Calculated properties

Formula & Symmetry & Case & Theory & Remark & Result & experiment \\
\hline
Co$_{4}$Cu$_{5}$Ni & P2/m & ε_[100] = +1.6%, uniaxial & r²SCAN & - & density of states within about 0.2 eV of the Fermi level 0.655 states/eV per atom; spin polarisation near the Fermi level -55.04 %; largest spin moment on one atom 1.935 μB; energy relative to the unstrained cell 1.731 meV/atom; uniaxial stress, positive in tension 3.233 GPa & - \\
BaGa$_{2}$P$_{2}$O$_{7}$ & R32 & - & N12 & doubtful: the cell's symmetry or starting geometry may have kept it from a lower structure & computed smallest direct gap 3.548 eV & - \\
Hf$_{2}$Ni$_{3}$CuAl$_{2}$ & P3m1 & under an applied pressure of 3 GPa & r²SCAN & - & volume 14.1 Å³/atom & - \\
Mn2RuGa & P4/mmm & - & MS-B86bl & not the ground state & magnetic moment 1.40 μB/atom & Mn2RuGa (C1b, F-43m): saturation moment per atom = 0.1 μB (cubic film) \\